Calculations on LaAl$_{3}$C$_{3}$ (P6$_{3}$mc, #186) with r2SCAN meta-GGA yield a bulk modulus of 146 GPa.